crystal & symmetry & theory & result \\
\hline
CsGeSbCl6 & P312 & MACE-MPA-0 (machine-learned potential) & V/N 38.6 Å³/atom \\
Ba3Au2P4 & C2/m & HISS & computed VBM–CBM gap 0.00 eV \\
LiAlS2 (lithium aluminum disulfide) & I-42d & LDA & computed VBM–CBM gap 3.36 eV \\
Cu4ZnAl & C2/m & MVS & DOS near E_F (about ±0.2 eV) 0.258 states/eV per atom \\